Computed values

formula	symmetry	theory	shear modulus [GPa]	E [GPa]
Ba4MgSi2N6	Fddd	DFT (r2SCAN)	31	83
Zr2Mo2C3	C2/m	DFT (r2SCAN)	115	294
YHf2Ru3	P4/mmm	DFT (r2SCAN)	85	220
Cs2GeTe3	C2/m	r2SCAN+rVV10	4	11